DFT results

Crystal, Space group, Case, Method, Remark, Result
diamond cubic Si, -, "Ge substitutional adjacent to an Al substitutional, charge -1, atom: Ge with 3 Si at 2.38 Å and 1 Al at 2.43 Å, part of the defect", r2SCAN ΔSCF, such values missed their lab check; one k-point can split like atoms by about 0.3 eV, "ΔE_B(Ge 2p) relative to Ge_Si (q = 0) -0.75 eV; initial-state component of the Ge 2p XPS chemical shift, referenced to germanium substituting for silicon in the 0 charge state -0.72 eV; final-state screening term in ΔE_B(Ge 2p) relative to Ge_Si(q = 0) -0.03 eV"
S at the fcc Rh Σ5 (210)[001] symmetric tilt GB, -, "solute on the Rh site 1.1 Å away from the interface plane, boundary area of 0.81 nm² per solute atom", r²SCAN, this method missed its lab check, "dopant or impurity segregation energy, bulk Rh substitutional site as zero (negative if trapped) -1.73 eV"
subsurface interstitial O under the Al/Ni-terminated NiAl(110) surface, -, "1.4 O atoms/nm², most stable site 2.15 to 4.3 Å deep", BEEF-vdW on rescaled rev-vdW-DF2 geometries, the same calculation in rev-vdW-DF2 missed its lab check on pure metals, reaction energy for H2O(g) → O(absorbed) + H2(g) (negative if exothermic) 1.50 eV; energy referenced to oxygen adsorbed on the surface 2.26 eV
"near-interface trivalent germanium (two Ge back bonds, one O back bond), GeO2 on Ge(001)", -, "0.9 Å into the Ge from interface 1, total charge 0, reaction: Ge-H + HF → Ge-F + H2", RPBE, one path at one site in one model; not checked against measurements, "forward activation energy 1.35 eV; E_a,rev 1.43 eV; reaction energy -0.08 eV"
amorphous HfF4, -, "reaction Hf* + 4 F* + 3 SiH4(g) → Hf vacancy + HfH3F(g) + 3 SiH3F(g) at a top Hf atom (originally bonded to 6 F), 1.39 nm² cell", ωB97M-V//r2SCAN+rVV10, r2SCAN+rVV10 missed its lab check on which materials etch; one site of one small amorphous model, overall energy of reaction per atom etched 6.28 eV
Al(CH3CH(CH2)CH3)I2 adsorbate on a γ-TiAl(110) slab with a terminating Al layer, -, -, RPBE//rev-vdW-DF2, "the same calculation in rev-vdW-DF2 missed its lab check; some starts fell apart, so it may be short-lived", "E_ad (negative = bound) -0.84 eV; formation energy ΔE_f with respect to solid aluminum and gaseous CH4, HI and H2 0.39 eV"
Pt in place of one Co atom 4.3 Å below the Co/Si-terminated CoSi(100) surface, -, -, r2SCAN+rVV10 on rescaled rev-vdW-DF2 geometries, the same calculation in rev-vdW-DF2 missed its lab check on pure metals; the slab may have a lower magnetic state; the clean slab may be magnetic, "Pt_Co defect formation energy (μ_Pt from solid Pt, μ_Co from ferromagnetic bulk Co) 0.53 eV"
amorphous Al2O3 with 7.2 OH per 100 Å² of surface, -, "reaction [C4H4N]* + MoO2Cl2 → Cl* + [C4H4N]MoO2Cl at a full inhibitor layer of pyrrole (bound by pyrrole + OH* → C4H4N* + H2O; 2.7 per nm²), 10 Pa gas pressure, 1.11 nm² cell", transition-state theory on rev-vdW-DF2//r2SCAN+rVV10, not checked against measurements; one patch of a glass that a learned potential made; the slab has a lower form; with estimated vibrations, "common logarithm of the net per-site reaction rate in s⁻¹ at 250 °C, competition from other reactions ignored -5.0; common logarithm of the net per-site reaction rate in s⁻¹ at 400 °C, competition from other reactions ignored -4.1; common logarithm of the net per-site reaction rate in s⁻¹ at 550 °C, competition from other reactions ignored -3.6"
Cu at the coincidence-site-lattice interface Rh(111)/bcc Ta(110), -, "solute coverage 1 atom per 0.75 nm², 6:5 coincidence cell, 19.5° rotation, Ta strained -0.4% and -2.4%", r²SCAN, "not checked against measurements; an idealized interface, with no sites tried inside the Ta; the host has moments that may be an artifact; the conductor would break within itself first", surface segregation energy of the solute at the Ta fracture surface relative to a substitutional site in bulk Rh (negative = favorable) -0.31 eV
SiO2, P3121, "α-quartz prototype, biaxial tensile loading, ε_xx = ε_yy, σ_zz = 0, z ⊥ (11-20)", r²SCAN, past the first instability in r2SCAN, strain energy at 26% biaxial strain 905.8 meV atom⁻¹; strain energy at 26.5% biaxial strain 940.1 meV atom⁻¹
splitting of a free WI3 molecule into neutral WI2 and I fragments, -, -, B2GP-PLYP-D3(BJ)//ωB97X-D3(BJ), not checked against measurements, energy required to break the bond at T = 0 K 3.30 eV
SiGe, F-43m, "Si knock-on, PKA bonded to 4 Ge, 144-atom supercell, T = 0 K, recoil about 3° off [100] and 53° from the direction to a bonded neighbor, impact parameter 1.8 Å with the Ge atom 4.2 Å ahead, single trajectory at a PKA energy of 18.8 eV", HSE06 on r2SCAN geometries, not checked against measurements, trajectory maximum of E_pot − E_pot(perfect crystal) 16.22 eV
gas-phase reaction Ru(tmm)(CO)2 + Si(OH)(NH2)3 → RuH(OSi(NH2)3)(tmm)(CO)2, -, second reactant: a molecular model of a silanol on nitride; surface modeled: silicon nitride; tmm: trimethylenemethane, transition-state theory with Eckart tunneling on ωB97M-V//ωB97X-D3(BJ), "not checked against measurements; in ωB97M-V at 300 °C it's limited by the product's own Gibbs energy, so only an upper bound; the pair has a much lower bound form, so the molecule may stay on the site instead; the new group bends back onto the metal, which a surface may not allow; a species has a lower, rearranged form; needs a change of spin, so may be far slower; a species is a high-lying triplet, not what would really form", singlet-channel log₁₀[k_∞(100 °C)/(cm³ molecule⁻¹ s⁻¹)] -29.7; singlet-channel log₁₀[k_∞(200 °C)/(cm³ molecule⁻¹ s⁻¹)] -26.6; singlet-channel log₁₀[k_∞(300 °C)/(cm³ molecule⁻¹ s⁻¹)] -24.6; singlet-channel log₁₀[k_∞(400 °C)/(cm³ molecule⁻¹ s⁻¹)] -23.2
Ta2Si, I4/mcm, Ta vacancy, PBEsol + dilute-defect thermodynamics, not checked against measurements, low-temperature effective formation energy at exact stoichiometry 2.78 eV
non-crystalline In–Ga–Zn oxide with [In]:[Ga]:[Zn] = 4:2:3, -, "O atom (bonded to 1 Ga and 2 Zn; 3.97 Å from the defect) at interstitial H (charge -1; as H on metal; nearest metals Zn at 1.8 Å, In at 1.9 Å, Zn at 3.0 Å, Zn at 3.1 Å and In at 3.2 Å)", LAK on r2SCAN geometries, "such values missed their lab check; a learned potential made the glass; usually not the lowest form at this charge; the sign means little, as η is near 1", ¹⁷O quadrupolar coupling constant C_Q -4.07 MHz
Al, Fm-3m, "free-standing 0.71 nm thick (110) film, 5 atomic layers", PBEsol on rescaled r2SCAN geometries, this method missed its lab check on elements' work functions, Φ 4.02 eV
AlN(0001) with 3/4 ML NH2 and 1/4 ML NH3 on the top-layer Al atoms, -, "reaction N-H* + MoO2Br2 → N-MoOBr2(OH)*, in-plane cell area 1.00 nm²", optB88-vdW//r2SCAN+rVV10, "r2SCAN+rVV10 missed its lab check on barriers; a lower path may exist; a proton moves first, over the path's highest saddle; includes a surface proton's move; other bonds change too; the polar slab has an unscreened field", activation barrier from the adsorbed state 0.19 eV
SiN adsorbed on Ni-terminated δ-Ni2Si(100) (axes b < a < c), -, -, r2SCAN+rVV10//rev-vdW-DF2, the same calculation in rev-vdW-DF2 missed its lab check, formation energy w.r.t. NH3(g) + SiH4(g) + H2(g) -0.10 eV
"neodymium-doped ZrO2, antipolar orthorhombic phase (Pbca), 12.5% of cation sites doped, 3.12% of oxygen sites vacant as compensation", -, "unstressed, disorder represented by a single Zr28Nd4O62 quasirandom cell", r²SCAN, not checked against measurements, "min(a_pc, b_pc, c_pc) 5.133 Å; median of the three pseudocubic lattice parameters 5.185 Å; longest pseudocubic axis 5.272 Å"
reaction Ni(cyclo[CCHCHCHCH])(CH2CHCH2)* → Ni(CH2CHCH2)* + cyclo[CCHCHCHCH]* on Ni/Si-terminated NiSi(111), -, -, rev-vdW-DF2, "this method missed its lab check; the barrier may be far too high, as the path may not begin at the reactant's lowest pose; DFT didn't follow the whole path", "E_TS − E_IS, with the adsorbed reactant as initial state 0.44 eV"
outward diffusion of H at the Ru/Si-terminated CsCl-type RuSi(110) surface, -, "hydrogen overlayer of 9.6 atoms/nm² (7 per cell), most loosely bound atom migrating from its most stable interstitial site in the top 2.15 Å to its most stable adsorption site, others left adsorbed", rev-vdW-DF2, not checked against measurements, "effective barrier for the overall process, ZPE not included 0.05 eV; zero-point energy correction to the barrier -0.04 eV; pre-exponential factor at 300 °C 1e+13 s⁻¹"
the aqueous cleavage of the Si-N bond of Si(OH)3-N(SiH3)2 (a cluster model of silicon nitride) by NH3, -, "3 further explicit waters, etchant at 1 mol/L, associative path", ωB97M-V/C-PCM//B3LYP-D4, "this method missed its lab check; in ωB97M-V/SMD it lies below a neighboring minimum, so is no barrier from that side", "ΔG of TS2 vs. separated reactants (Si–N cleavage, 25 °C) 94.8 kJ/mol"
gaseous Re(OH)3, -, name: trihydroxorhenium, r2SCAN-D4//ωB97X-D3(BJ), not checked against measurements, vertical ionization energy 7.59 eV; vertical first electron affinity 0.28 eV; adiabatic electron affinity EA_ad 0.44 eV; vertical detachment energy (VDE) of the anion 1.45 eV
HfH2 + H⁺ + 2e⁻ channel in the electron ionization of gas-phase HfH3, -, -, r2SCAN-D4//ωB97X-D3(BJ), not checked against measurements, thermodynamic threshold energy at 0 K 16.80 eV
hydrogenated amorphous silicon carbon nitride (SiCN:H) with 39 at.% H (model composition Si36N22C28H54), -, "reaction Si-N + H2 → Si-H + H-N of one molecule with one Si-N bond, cleavage of one typical 1.77 Å bond between the attacked Si (bonded to 1 N, 3 C) and N (bonded to 3 Si, at 113° and 119° to the cleaved bond)", r2SCAN+rVV10, the glass is a bond-switching model; the highest of 2 saddles, ZPE(TS) − ZPE(free gas) − ZPE(empty glass) 0.11 eV
N2* dissociation to 2 N* on Ir(211) pre-covered with 11.0 F atoms/nm², -, slab cell with a surface area of 1.09 nm², rev-vdW-DF2, "the barrier may be too high, as the path starts above the reactants' lowest state; the layer rearranges into a higher form than its reference, and a lower one may exist", stretched N–N distance of the dissociating bond in the transition state 1.87 Å; magnitude of the TS imaginary frequency with the slab atoms held fixed 348 cm^-1; Bader charge on the adsorbate in the transition state (net) -1.06 e; zero-point energy correction to the forward activation energy -0.06 eV
F⁻ coordination to aqueous [YF(H2O)7]²⁺ forming [YF2(H2O)6]⁺ and releasing H2O, -, -, PBE0-D3(BJ)/SMD//B3LYP-D4 with no outer waters, the same calculation in ωB97M-V/SMD missed its lab check; the method's mean absolute error on like measurements is 8.8 log units, decadic logarithm of the complexation constant at 25 °C 15.5
the gas-phase dissociative electron attachment e⁻ + CFCl2I → CCl2I⁻ + F, -, -, r2SCAN-D4//ωB97X-D3(BJ), not checked against measurements, thermodynamic threshold energy at 0 K 2.16 eV
reaction [WO2(C2H4NO2)(OH)(H2O)] + C2H5NO2 ⇌ [WO2(C2H4NO2)(C2H5NO2)(OH)] + H2O in aqueous solution, -, "ligand, in any protonation state: glycinate", ωB97M-V/SMD//B3LYP-D4 with no outer waters, "not checked against measurements, and ωB97M-V/SMD's mean absolute error on binding constants is 8.1 log units", decadic logarithm of K_eq at 25 °C 2.9; ΔG°_rxn(25 °C) -16.6 kJ/mol
wurtzite AlN with Gd on 33.3% of the cation sites, -, "(0001) film at -3% biaxial strain, one quasi-random Al32Gd16N48 cell, lowest unconstrained path found for polarization reversal in 48 formula units", r2SCAN+rVV10, 4f levels left out, transition-state volume per cation 25.17 Å^3; c/a ratio in the transition-state geometry 1.694; calculated VBM–CBM gap (at the transition state) 2.97 eV
[Ni(H2O)6]²⁺ + C7H3NO4²⁻ = [Ni(C7H3NO4)(H2O)3] + 3 H2O (aqueous), -, "ligand, in any protonation state: dipicolinate", ωB97M-V/SMD//B3LYP-D4 with 12 explicit outer waters, this method missed its lab check; the method's mean absolute error on like measurements is 1.8 log units; a structure keeps a stray imaginary mode, decadic logarithm of the complexation constant at 25 °C 12.1; ΔG°_rxn(25 °C) -69.3 kJ/mol
gas-phase reaction PMeCl2 → PCl2 + Me, -, -, ωB97M(2)//PBE0-D3(BJ), -, ΔH_diss(298 K) of the bond 301.1 kJ/mol